{"compound": "CsSrCO3F", "space_group": "P-6m2", "system": "(11-20)-plane biaxial strain: -3%", "method": "HSE06 hybrid DFT", "remark": "doubtful", "harmonic average of the effective mass of holes over crystal directions [mₑ]": 2.140}
{"compound": "SrPtF6", "space_group": "Fm-3m", "method": "r2SCAN meta-GGA", "remark": "doubtful", "harmonic average of the effective mass of holes over crystal directions [mₑ]": 6.138}
{"compound": "In2Te3", "space_group": "I41md", "method": "GGA-PBEsol", "harmonic average of the effective mass of holes over crystal directions [mₑ]": 0.305, "expt.": "In2Te3 (F-43m): hole mass 1.23 m_e (300 K)"}
{"compound": "Ba2LaBiO6", "space_group": "R-3", "method": "TM", "remark": "doubtful", "harmonic average of the effective mass of holes over crystal directions [mₑ]": 1.545}
{"compound": "K3AsP2", "space_group": "C2/c", "method": "r2SCAN meta-GGA", "remark": "doubtful", "harmonic average of the effective mass of holes over crystal directions [mₑ]": 2.232}
{"compound": "Cd3MgS2Te2", "space_group": "Pmm2", "system": "(100)-plane biaxial strain: +1.6%", "method": "BLYP+D3", "remark": "doubtful", "harmonic average of the effective mass of holes over crystal directions [mₑ]": 0.291}
{"compound": "CdI2-type silicon disulfide", "space_group": "P-3m1", "system": "at 2 gigapascals", "method": "rev-vdW-DF2", "harmonic average of the effective mass of holes over crystal directions [mₑ]": 0.537}
{"compound": "AsOF", "space_group": "Cc", "system": "at 2 GPa", "method": "r²SCAN+D3(BJ)", "remark": "doubtful: two programs disagree under rVV10", "harmonic average of the effective mass of holes over crystal directions [mₑ]": 1.921}
{"compound": "K2TeBr4I2", "space_group": "C2/m", "system": "-1% biaxial strain in the (010) plane", "method": "r2SCAN meta-GGA", "harmonic average of the effective mass of holes over crystal directions [mₑ]": 1.138, "strain energy [meV per atom]": 0.583, "direction-averaged in-plane stress σ_ip (positive for tension) [GPa]": -0.219}
{"compound": "KBaAs", "space_group": "P-62m", "method": "GGA-PBEsol", "harmonic average of the effective mass of holes over crystal directions [mₑ]": 0.233, "Hill-averaged shear modulus G_H [GPa]": 14.29, "Young's modulus E in the Hill approximation [GPa]": 36.49, "elastic stiffness c11 [GPa]": 44.53, "elastic stiffness c12 [GPa]": 20.89}
{"compound": "KScS2", "space_group": "P6_3/mmc", "method": "GGA-PBEsol", "harmonic average of the effective mass of holes over crystal directions [mₑ]": 0.548}
{"compound": "dolomite-type CdMgC2O6", "space_group": "R-3", "method": "GGA-PBEsol", "remark": "doubtful", "harmonic average of the effective mass of holes over crystal directions [mₑ]": 2.694}
{"compound": "WMoTe4", "space_group": "Amm2", "method": "r²SCAN+rVV10", "remark": "doubtful", "harmonic average of the effective mass of holes over crystal directions [mₑ]": 1.450}
{"compound": "MgZn5SiO8", "space_group": "Immm", "method": "GGA-PBEsol", "harmonic average of the effective mass of holes over crystal directions [mₑ]": 0.873, "median energy of optical transitions [eV]": 8.968}
{"compound": "MgAs2O6", "space_group": "P-31m", "method": "GGA-PBEsol", "remark": "doubtful", "harmonic average of the effective mass of holes over crystal directions [mₑ]": 3.228}
{"compound": "Cu2HgZrS2Te2", "space_group": "C2", "system": "-2.25% strain applied along the [001] axis", "method": "GGA-PBEsol", "harmonic average of the effective mass of holes over crystal directions [mₑ]": 0.565}
{"compound": "NaLiZnS2", "space_group": "P3m1", "system": "(0001)-plane biaxial strain: +1.5%", "method": "GGA-PBEsol", "harmonic average of the effective mass of holes over crystal directions [mₑ]": 0.683, "strain energy [meV per atom]": 2.778, "direction-averaged in-plane stress σ_ip (positive for tension) [GPa]": 1.613}
{"compound": "Ca2NbN3", "space_group": "C2/c", "system": "keeping the Sr2NbN3 lattice", "method": "r2SCAN meta-GGA", "harmonic average of the effective mass of holes over crystal directions [mₑ]": 1.811}
{"compound": "hydrogen bromide phase III", "space_group": "Cmc2_1", "system": "(001)-plane biaxial strain: -1.2%", "method": "r2SCAN meta-GGA", "harmonic average of the effective mass of holes over crystal directions [mₑ]": 1.157}
{"compound": "copper aluminum ditelluride", "space_group": "Pmn2_1", "method": "SG4", "remark": "doubtful: the gap is so narrow that the bands may be inverted", "harmonic average of the effective mass of holes over crystal directions [mₑ]": 0.391}
{"compound": "Ga2In2Te5Se", "space_group": "P1", "method": "AM05", "harmonic average of the effective mass of holes over crystal directions [mₑ]": 0.207}
{"compound": "BaMoSe4", "space_group": "I41/a", "method": "LAK", "harmonic average of the effective mass of holes over crystal directions [mₑ]": 1.052}
{"compound": "15R-zinc sulfide", "system": "sheared by +1.5% between the [1-100] and [11-20] axes", "method": "WC", "harmonic average of the effective mass of holes over crystal directions [mₑ]": 0.476, "strain energy [meV per atom]": 0.445, "shear stress component [GPa]": 0.472, "expt.": "unstrained ZnS (phase not stated): hole mass 0.58 m_e (300 K, zincblende and wurtzite not distinguished)"}
{"compound": "CsNa2PO4", "space_group": "I-42m", "system": "keeping the CsNa2VO4 lattice", "method": "HSE06 hybrid DFT", "remark": "doubtful", "harmonic average of the effective mass of holes over crystal directions [mₑ]": 2.571}
{"compound": "Cd4GeSiO8", "space_group": "P2/m", "method": "r2SCAN meta-GGA", "remark": "doubtful", "harmonic average of the effective mass of holes over crystal directions [mₑ]": 2.603}
{"compound": "C28H30O2S2", "space_group": "P-1", "system": "at 3 gigapascals", "method": "vdW-DF2", "harmonic average of the effective mass of holes over crystal directions [mₑ]": 1.626}
{"compound": "Na2CeN2", "space_group": "P-3m1", "method": "TM", "remark": "doubtful: the cell isn't fully relaxed", "harmonic average of the effective mass of holes over crystal directions [mₑ]": 1.374}
{"compound": "Sc3Ga2N5", "space_group": "I-4m2", "method": "MGGAC", "harmonic average of the effective mass of holes over crystal directions [mₑ]": 1.153}
{"compound": "ZrSnPtS6", "space_group": "P3m1", "system": "(0001)-plane biaxial strain: +1%", "method": "r²SCAN+D3(BJ)", "harmonic average of the effective mass of holes over crystal directions [mₑ]": 1.516, "strain energy [meV per atom]": 2.407, "direction-averaged in-plane stress σ_ip (positive for tension) [GPa]": 1.827}
{"compound": "NaCaLuH6", "space_group": "P-6", "system": "(11-20)-plane biaxial strain: +1.6%", "method": "r²SCAN+rVV10", "remark": "doubtful", "harmonic average of the effective mass of holes over crystal directions [mₑ]": 1.287}
{"compound": "HgZn4Te5", "space_group": "R3m", "system": "+2% uniaxial strain along [0001], other dimensions held", "method": "GGA-PBEsol", "remark": "doubtful: the gap is so narrow that the bands may be inverted", "harmonic average of the effective mass of holes over crystal directions [mₑ]": 0.125}
{"compound": "SnSiO4", "space_group": "P312", "system": "(0001)-plane biaxial strain: -3%", "method": "GGA-PBEsol", "harmonic average of the effective mass of holes over crystal directions [mₑ]": 1.029, "strain energy [meV per atom]": 8.597, "direction-averaged in-plane stress σ_ip (positive for tension) [GPa]": -1.997}